OsRh3Be16Al4 (P3m1, trigonal) by r2SCAN => atomic volume 9.5 A^3/atom
YAP (yttrium orthoaluminate) by Boltzmann equation in r²SCAN => Wigner coherence term as a fraction of the total lattice thermal conductivity at 300 K (r2SCAN, Boltzmann transport) 5.36 %, κ_L anisotropy (max/min) at 300 K from the r²SCAN phonon BTE 1.26, r2SCAN BTE phonon thermal conductivity κ_ph in the direction of poorest heat conduction at 300 K 9.74 W/(m·K), mean ratio of phonon line width to phonon frequency at 300 K (DFT-BTE, r2SCAN) 1.53 %, orientation-averaged phonon thermal conductivity at 300 K from r²SCAN Boltzmann transport calculations 11.29 W/(m·K) [measured: thermal conductivity = 11 W/(m K) (orthorhombic)]
ScTiV2 (Fm-3m, cubic) by PBEsol => density ρ 4.83 g cm⁻³, density of states at the Fermi energy 0.72 per eV per atom
Ti5N2(2 1 -1) surface (C2/c, monoclinic) by r2SCAN => surface energy per unit area 2.40 J/m^2
Bi3AsSe2 (C2/c, monoclinic) by r²SCAN+rVV10 => net spin moment 0.00 μB per atom
Ti2Ta (P6/mmm, hexagonal) by r²SCAN+rVV10 => E_form 0.06 eV per atom
Ge2SiAs (R-3, rhombohedral) by r²SCAN+D4 => a-axis lattice thermal conductivity at 300 K (r2SCAN, phonon BTE) 13.18 W/(m·K), b-axis lattice thermal conductivity at 300 K from the Boltzmann transport equation with r2SCAN 13.18 W/(m·K), lattice thermal conductivity κ_L in the c direction at 300 K from the phonon BTE with the r2SCAN functional 17.65 W/(m·K), proportion of heat-carrying phonon scattering due to four-phonon interactions in an r2SCAN BTE calculation at 300 K 5.1 %, phonon mean free path at which the normalized cumulative κ_L reaches 0.5 (BTE with r2SCAN, T = 300 K) 277.6 nm, isotope-pure κ_ph at T = 300 K, averaged over directions (BTE, r2SCAN) 15.23 W/(m·K)
Ge2Te3 (R-3), temperature: 300 by r²SCAN+D4 => lattice thermal conductivity κ_L in the c direction at 300 K from the phonon BTE with the r2SCAN functional 0.29 W/(m·K)
NbTe2 (niobium ditelluride) (C2/m, monoclinic) by r2SCAN => E_form -0.51 eV per atom
Sc3Ti4N8 (R-3m, rhombohedral) by r2SCAN => E_form -1.88 eV per atom
HfTi2TaN4 (P63/mmc, hexagonal) by r2SCAN => bulk modulus K 299 GPa
Ru4ZnSi3 (P4/nbm), spin-orbit: if heavy by isotropic Eliashberg theory in r²SCAN => r2SCAN-based isotropic Migdal–Eliashberg critical temperature corrected for spin-orbit interaction where applicable 0.0 K
Gd2Mn2Ni5Cu3(1 0 0) surface (Cmcm, orthorhombic) by r2SCAN => surface energy per unit area 1.83 J/m^2
HfTi2O6(1 1 0) surface (Pbcn, orthorhombic) by r2SCAN => surface energy per unit area 1.12 J/m^2
IrSCl (P63mc, hexagonal) by vdW-DF-cx => E_form -0.47 eV per atom
La2Bi12O14(TeO3)4TeSe2 (Fmm2) by r²SCAN+rVV10 => net spin moment 0.00 μB per atom
CsKSb (R-3m, rhombohedral), start: r²SCAN by G0W0 from r²SCAN => lowest direct E_g^QP (G0W0 from r2SCAN) 1.22 eV, r2SCAN-based G0W0 direct–fundamental gap difference 0.06 eV
TlSbPo2 (P63/mmc, hexagonal) by r²SCAN+rVV10 => atomic volume 35.5 A^3/atom
AgSn2Sb3 (Cc, monoclinic) by r²SCAN+rVV10 => density ρ 5.86 g cm⁻³, energy above the convex hull of competing phases 73 meV/atom, atomization energy per atom 3.02 eV per atom, density of states at the Fermi energy 0.05 per eV per atom
Ba5Bi6O18 (R-3, rhombohedral) by r2SCAN => bulk modulus K 80 GPa
KHf2SbS6 (C2/m, monoclinic) by r²SCAN+rVV10 => density ρ 4.26 g cm⁻³, energy above the convex hull of competing phases 2 meV/atom, atomization energy per atom 4.99 eV per atom
Ta8MoGa2Sn(10-12) surface (P-3m1, trigonal) by r2SCAN => electron work function 3.64 eV
ZrSnO4 (Pmmm) by r2SCAN => mean linear thermal expansion coefficient at 300 K within the full quasi-harmonic approximation (r2SCAN) 3.4 ppm/K, r²SCAN fraction of the positive part of CTE(300 K) compensated by modes with γ_i < 0 20 %, κ_lat/α_linear (r2SCAN, 300 K) 7.26 MW/m
(SF3)(BF4) (P63mc) by HSE06+D3 => net spin moment 0.00 μB per atom
InI3 (P-3), temperature: 150 by r2SCAN => lattice contribution to the thermal conductivity at 150 K, maximized over direction (Boltzmann equation, r2SCAN functional) 0.72 W/(m·K), isotope-pure κ_ph at T = 150 K, averaged over directions (BTE, r2SCAN) 0.69 W/(m·K), proportion of heat-carrying phonon scattering due to four-phonon interactions in an r2SCAN BTE calculation at 150 K 10.3 %, phonon mean free path at which the normalized cumulative κ_L reaches 0.5 (BTE with r2SCAN, T = 150 K) 44.2 nm, a-axis lattice thermal conductivity at 150 K (r2SCAN, phonon BTE) 0.68 W/(m·K), b-axis lattice thermal conductivity at 150 K from the Boltzmann transport equation with r2SCAN 0.68 W/(m·K)
CaCo2Cu2 (I4/mmm, tetragonal) by r2SCAN => largest site-resolved magnetic moment 1.83 μB, μ_0M_s 0.52 T, abs(P(E_F)) 47 %, lowest energy among non-FM spin configurations, referenced to FM 14 meV per magnetic atom
Mg4Ni9Ge6 (P6/mmm) by r2SCAN => atomic volume 13.5 A^3/atom
MgBe2S3 (Cmc21, orthorhombic) by r²SCAN+rVV10 => net spin moment 0.00 μB per atom
BiNb3SbTe5(1 3 1) surface (Fmm2, orthorhombic) by r²SCAN+rVV10 (remark: may be polar) => surface energy per unit area 1.07 J/m^2
PtTl2 (I4/mcm, tetragonal) by r2SCAN => bulk modulus K 75 GPa
ordered Hg0.5Cd0.25Zn0.25S (I-4, tetragonal) by r²SCAN+rVV10 => atomic volume 23.7 A^3/atom
Tc5Si3 (I4/mcm, tetragonal) by r2SCAN => net spin moment 0.00 μB per atom